Ru3B5 (space group P-6m2) by r²SCAN → electron-phonon resistivity at 300 K 13.3 μΩ·cm